When NbMoAl₆ in P4/mmm is calculated with r²SCAN, the bulk elastic modulus is 143 GPa.

We ran MACE-MPA-0+D3(BJ) (machine-learned potential) on LaSeH in P-6m2 and found that its bulk elastic modulus is 82 GPa.

When CdZn₃Se₃Te in R3m is calculated with PET-OMAD-S (machine-learned potential), the bulk elastic modulus is 55 GPa.

We ran PBEsol on Hf₃Ti₃Ru₄Ir₂ in P4/mmm and found that its bulk elastic modulus is 223 GPa.